First-principles data

compound, space group, system, functional, remark, result
ordered Ga0.5Al0.5N (11-20) surface, #160, 9.4-Å-thick slab, PBE0@PBE, -, "calculated direct gap E_g,dir 4.163 eV"
scheelite-type silver(I) perrhenate (001) surface, -, 8.5-Å-thick slab, BLYP, doubtful: it includes the strain energy of another functional's geometry, surface energy σ -0.02 J m⁻²
ScAuGa (11-20) surface, #186, 8.9-Å-thick slab, DFT-PBE, -, surface energy σ 1.34 J m⁻²
HfZrTi2Si8, #8, -, DFT-PBE, -, density of electronic states g(E) within roughly 0.4 eV on either side of the Fermi level 0.276 states/eV per atom
SbAs3P3I3, -, ultrathin sheet, DFT-PBE, doubtful: the cell and its end members may not have kept one structure, mixing energy relative to isostructural As4P3I3 and Sb4P3I3 sheets 13.27 meV atom⁻¹
barium metatitanate, #38, "neutral F in an interstitial position, 30-site supercell, all Δμ = 0 relative to the elemental phases", SevenNet-0 (machine-learned potential), -, formation enthalpy 0.28 eV
La2NiSi3, P-6m2, "(11-20) surface, 6.0 Å film", DFT-PBE, -, density of electronic states g(E) within roughly 0.2 eV on either side of the Fermi level 0.904 states/eV per atom
LuNbO4, P21, -, MACE-MPA-0 (machine-learned potential), -, wavenumber of the lowest-lying optical phonon at the Brillouin zone centre (negative if imaginary) 108.7 cm^-1